First-principles data

BaRu2BP (I4mm, no. 107), neutral interstitial O atom, vs. pure elements, 25 atoms/cell; HSE06 hybrid DFT (remark: doubtful: it includes the strain energy of another functional's geometry); defect formation energy: -3.54 eV